{"formula": "monoclinic Ag3Cr2Mg4", "sg": "C2/m, #12", "xc": "PBE", "highest spin magnetic moment among all atomic sites [μB]": 3.770}